Computed values

wurtzite GaN (P63mc), Fe on Ga's site next to Li on Ga's site, charge -1, spin 3, about Cs symmetry, nucleus: Ga with 4 N at 1.92 to 1.95 Å, 5.23 Å from the atom with the most spin | DD-PBE0 on HSE06 geometries (remark: a state with opposed spins is lower; not HSE06's ground state) | e²qQ/h for ⁶⁹Ga: 13.4 MHz | net spin within the atom's Voronoi cell: -0.003 electrons
beta-Ga<sub>2</sub>O<sub>3</sub> (C2/m, monoclinic), Ca on the Ga site next to an O monovacancy (Ca<sub>Ga</sub>–V<sub>O</sub>), charge +3, spin 1, on the Ga site with 4 O at a mean 1.84 Å and the O site with 3 Ga at a mean 1.91 Å, about C1 symmetry, nucleus: Ga with 6 O at 1.92 to 2.07 Å, 2.07 Å from the atom with the most spin, mean of 2 alike | PBEsol on HSE06 geometries (remark: the sign means little, as η is near 1) | e²qQ/h for ⁶⁹Ga: -11.5 MHz